Simulation summary

formula	functional	remark	energy of the substitutional H above the most stable state of H there [eV]	energy of the interstitial H above the most stable state of H there [eV]
H migration in bulk fcc Cu	DFT (PBEsol)	the same calculation in r2SCAN missed its lab check	1.08	0.00